Simulation summary

Calculations on a two-dimensional (2D) nanosheet of ScTe₃ (scandium telluride) (Cmcm) (1L) with DFT-LDA yield an average DOS within approximately ±0.2 eV of the Fermi level of 0.268 states/eV per atom.